Computed values

gaseous Fe(tmeda)(hfac)2, from the crystal with space group C2/c, 2 formula units per primitive cell / r2SCAN on an unrelaxed geometry taken from a crystal / energy of the S = 0 state relative to the S = 2 state: 95 kJ/mol / energy of the S = 1 state relative to the S = 2 state: 98 kJ/mol